Within DFT-r2SCAN, an arsenic substitutional on phosphorus (4-fold site) in MgP4 (magnesium tetraphosphide) in #2 (1 of 24 replaced) is found to have a substitution energy of 0.2 eV.
The (11-20) surface of magnesium lead sulfide (MgPbS2) in #166 (7.8 Å thick film) was studied in DFT-r2SCAN, where its ionization energy equals 5.4 eV.
Within BEEF-vdW, the (001) surface of cesium ytterbium iodide (CsYbI3) in #62 (16.6 Å thick film) (remark: doubtful: it includes the strain energy of another functional's geometry) is found to have a surface energy of 0.2 J/m2.
Within r2SCAN+SOC, the (010) surface of ScZnSn in Pnma (6.4 Å film) (remark: doubtful: it includes the strain energy of another functional's geometry) is found to have a surface energy of 1.1 J/m2.
Within LAK, a neutral ruthenium antisite on the aluminum site (8-fold site) in intermetallic Ru3PtAl4 in #166 (vs. pure elements, 32 atoms/cell) (remark: doubtful: it includes the strain energy of another functional's geometry) is found to have a defect formation energy of 3.4 eV.
Within DFT-PBEsol, the (11-20) surface of PtPdAgB in R3m (9.2 Å film) is found to have a work function of 4.8 eV.
The (110) surface of IrRh3 in Pmmm (4.4 Å film) was studied in HSEsol+SOC (remark: doubtful: it includes the strain energy of another functional's geometry), where its surface energy equals 2.6 J/m2.
a (10-11)-oriented intermetallic RhCo4 surface in #166 (4.4 Å thick film) was studied in DFT-r2SCAN, where its net moment equals 1.7 μB/atom.
Within DFT-r2SCAN, a barium substitutional on cesium in Cs2Ge3Te5 in #12 (1 of 6 replaced) is found to have a lattice constant a of 17.06 Å, a lattice constant b of 4.532 Å, a lattice constant c of 11.24 Å, a mean distance from the doped site to its 11 nearest neighbours of 3.988 Å and a change in volume per atom of -1.890 %.
Within DFT-r2SCAN, GaAlNa2P2H2 in #8 is found to have a volume of 17 Å³/atom.
A neutral copper antisite on the calcium site (3-fold site) in intermetallic SrCa2Cu2 in #9 (vs. pure elements, 30 atoms/cell) was studied in PET-MAD-S 1.6 (machine-learned potential), where its defect formation energy equals 1.2 eV.
A (110) slab of intermetallic ZrAu2Ga (approximately 9 Å thick) was studied in DFT-r2SCAN, where its computed band gap equals 0.0 eV.
A neutral Sb vacancy in Sr2LaSbO6 in P21/c (40-atom cell) was studied in MVS, where its computed widest gap near the Fermi level equals 3.692 eV and its computed gap between filled and empty levels equals 0.000 eV.
A neutral Hf-on-Sc antisite (next to 12 Al and 4 Sc) in Sc3HfAl8 in Cm (36-atom cell, from the pure elements) was studied in vdW-DF-cx (remark: doubtful: it includes the strain energy of another functional's geometry), where its defect formation energy equals 0.2 eV.
Within DFT-r2SCAN, a neutral nitrogen self-interstitial in CdCsN3O6 in #146 (33-atom supercell) is found to have a net spin moment of the cell of 1 μB and a largest spin moment on one atom of 0.203 μB.
Within DFT-HSE06, a phosphorus substitutional on germanium (site 7 of 7) in Ge7Si in #6 (1 of 28 replaced) is found to have a substitution energy of 0.7 eV.